formula; case; method; remark; zero-point energy correction to the activation energy for permeation, N₂(g) reference [eV]
one nitrogen atom introduced into the amorphous Ti₃₅Si₂₂N₄₃ structure; mean of the model structures; r2SCAN meta-GGA; "not checked against measurements; exchange with the host's own atoms wasn't searched, and may be easier; a learned potential made the glass"; 0.00